crystal, case, theory, remark, change in E_ads with respect to the pristine surface (positive = less strongly bound) [eV]
Ru(C2H5)Cp(CO)2 adsorbed on Ru(10-15) precovered with 8.9 O per nm², 1.69 nm² of surface per periodic cell, optB88-vdW//rev-vdW-DF2, "the same calculation in rev-vdW-DF2 missed its lab check on clean surfaces; the layer rearranges into a higher form than its reference, and a lower one may exist; the layer has a lower arrangement that the search missed; the search may have missed a lower arrangement of the layer; it binds differently on the clean surface", 1.27
CH₃CH(CH₃)OH on the Ir(111) surface at a hexafluoroacetylacetonate precoverage of 1.9 nm⁻², "1.61 nm² cell, hfac: hexafluoroacetylacetonate", RPBE//rev-vdW-DF2, the same calculation in rev-vdW-DF2 missed its lab check on clean surfaces; the clean surface's cell may differ in width, 0.70
(CH3)2NNH2 adsorbed on Mo(110) precovered with 2.3 (Cp) per nm², 1.75 nm² cell, optB88-vdW//rev-vdW-DF2, the same calculation in rev-vdW-DF2 missed its lab check on clean surfaces; the clean surface's cell may differ in width, 0.58
"Si₂H₆/CoSi(100) adsorption system (Co/Si-terminated, 4.3 PF₃/nm² preadsorbed)", 1.17 nm² of surface per periodic cell, r2SCAN+rVV10//rev-vdW-DF2, the same calculation in rev-vdW-DF2 missed its lab check on clean surfaces; an adsorbed state may be short-lived; it may split as it lands; the slab's lower magnetic state isn't used, 1.37